## 1T-PtSe2 (P-3m1, No. 164), +0.8% (0001) biaxial strain
optB88-vdW results
remark: doubtful: it relaxed to a cell whose proportions differ from the given one's by over 8%
density of states within about 0.2 eV of the Fermi level: 0.183 states/eV per atom
mean Fermi velocity: 3.634 10⁵ m/s
energy relative to the unstrained cell: 1.531 meV/atom
mean in-plane stress, positive in tension: 1.209 GPa

## Ba2FeNbO6 (Amm2), +1.6% biaxial strain in the (001) plane, other dimensions held
GGA-PBE results
density of states within about 0.2 eV of the Fermi level: 0.229 states/eV per atom
spin polarisation near the Fermi level: -60.40 %
largest spin moment on one atom: 3.605 μB
mean in-plane stress, positive in tension: 4.034 GPa

## Bi2Sb2As3Br3 (Cm, No. 8), under uniaxial strain of -3.6% in the [010] direction, other dimensions fixed
DFT-LDA results
density of states within about 0.2 eV of the Fermi level: 0.280 states/eV per atom

## SiTe3S (Cm)
DFT-LDA results
density of states within about 0.2 eV of the Fermi level: 0.307 states/eV per atom

## Mo (Fm-3m)
GGA-PBEsol results
density of states within about 0.2 eV of the Fermi level: 1.224 states/eV per atom
mean Fermi velocity: 5.559 10⁵ m/s

## ReMoO6 (P4/mmm, No. 123), -1% (001) biaxial strain
GGA-PBEsol results
density of states within about 0.2 eV of the Fermi level: 0.157 states/eV per atom
energy relative to the unstrained cell: 6.115 meV/atom
mean in-plane stress, positive in tension: -7.039 GPa

## PtCoOSe (R3m, No. 160)
optB88-vdW results
remark: doubtful
density of states within about 0.2 eV of the Fermi level: 0.436 states/eV per atom

## AuCu3-type YSn3 (Pm-3m, No. 221)
r²SCAN results
remark: doubtful
density of states within about 0.2 eV of the Fermi level: 0.467 states/eV per atom

## ZnAl2O4, 2D sheet
GGA-PBEsol results
density of states within about 0.2 eV of the Fermi level: 0.115 states/eV per atom
mean in-plane Young's modulus of the sheet: 85.11 N/m

## TiNiCuAl (P4mm, No. 99), +2.4% (001) biaxial strain, out-of-plane dimension fixed
GGA-PBE results
remark: doubtful
density of states within about 0.2 eV of the Fermi level: 0.802 states/eV per atom

## β′-AgMg
vdW-DF-C09 results
density of states within about 0.2 eV of the Fermi level: 0.278 states/eV per atom
mean Fermi velocity: 12.90 10⁵ m/s
shear modulus (Hill average): 37.44 GPa
Young's modulus (Hill average): 96.55 GPa
elastic constant C11: 98.70 GPa
elastic constant C12: 65.19 GPa
lab value: C11 85 GPa, C12 59.3 GPa (beta', single crystal, 77 K)

## HfZrTiN3 (P3m1), +2% uniaxial strain along [0001]
GGA-PBEsol results
density of states within about 0.2 eV of the Fermi level: 0.342 states/eV per atom
energy relative to the unstrained cell: 4.313 meV/atom
uniaxial stress, positive in tension: 6.638 GPa

## IrPt3Si4 (Pm, No. 6)
DFT-LDA results
density of states within about 0.2 eV of the Fermi level: 0.240 states/eV per atom

## LiNiGa2 (Fm-3m, No. 225)
GGA-PBEsol results
density of states within about 0.2 eV of the Fermi level: 0.242 states/eV per atom
mean Fermi velocity: 9.774 10⁵ m/s

## InGa2SbBi2 (P3m1, No. 156), +1.5% (0001) biaxial strain, out-of-plane dimension fixed
vdW-DF-cx results
density of states within about 0.2 eV of the Fermi level: 0.079 states/eV per atom
energy relative to the unstrained cell: 4.828 meV/atom
mean in-plane stress, positive in tension: 1.401 GPa

## Heusler FeCo2In (Fm-3m), +1% uniaxial strain along [111]
GGA-PBEsol results
remark: doubtful
density of states within about 0.2 eV of the Fermi level: 0.335 states/eV per atom
spin polarisation near the Fermi level: 25.03 %